{"compound": "monoclinic Ba3In2P4", "space_group": "No. 12", "method": "PBEsol", "formation energy [eV per atom]": -0.80}
{"compound": "orthorhombic Cu3NiTi4", "space_group": "No. 25", "method": "SevenNet-0 (machine-learned potential)", "formation energy [eV per atom]": -0.21}
{"compound": "orthorhombic Ag5Pt3", "space_group": "No. 65", "method": "HSE06", "formation energy [eV per atom]": 0.00}
{"compound": "CrW5B8", "space_group": "C2", "method": "BEEF-vdW", "remark": "doubtful: it includes the strain energy of another functional's geometry", "formation energy [eV per atom]": -0.28}
{"compound": "tetragonal BaCoNiP2", "space_group": "No. 119", "method": "r2SCAN", "formation energy [eV per atom]": -0.85}
{"compound": "CuAuSn8", "space_group": "C222", "method": "LDA", "remark": "doubtful: it includes the strain energy of another functional's geometry", "formation energy [eV per atom]": -0.02}
{"compound": "monoclinic NbS6SnW", "space_group": "No. 8", "system": "2D slab, 1L", "method": "HSE06+D3(BJ)", "remark": "doubtful: it includes the strain energy of another functional's geometry", "formation energy [eV per atom]": -0.61}
{"compound": "Ga2B4AsSb5", "space_group": "Pmm2", "method": "BEEF-vdW", "remark": "doubtful: it includes the strain energy of another functional's geometry", "formation energy [eV per atom]": 0.30}
{"compound": "cubic Cr16MoNb4V3", "space_group": "No. 215", "method": "PET-OMat-S (machine-learned potential)", "formation energy [eV per atom]": 0.02}
{"compound": "trigonal CsF6FeGa", "space_group": "No. 149", "method": "HSE06", "formation energy [eV per atom]": -2.81}
{"compound": "monoclinic GaIn3PSb3", "space_group": "No. 8", "method": "PBEsol", "formation energy [eV per atom]": -0.10}
{"compound": "Ti2Ge", "space_group": "P-62m", "method": "r2SCAN+rVV10", "remark": "doubtful: it includes the strain energy of another functional's geometry", "formation energy [eV per atom]": -0.68}
{"compound": "monoclinic Ag3KO6Rb2", "space_group": "No. 10", "method": "PBEsol", "formation energy [eV per atom]": -0.73}
{"compound": "orthorhombic As3Ga2In3Sb2", "space_group": "No. 44", "method": "PET-MAD-S 1.6 (machine-learned potential)", "formation energy [eV per atom]": -0.30}
{"compound": "BaSrCu2O3", "space_group": "P-1", "method": "MACE-MPA-0+D3(BJ) (machine-learned potential)", "formation energy [eV per atom]": -1.77}
{"compound": "V4NiGa", "space_group": "Cmmm", "method": "SevenNet-0 (machine-learned potential)", "formation energy [eV per atom]": -0.17}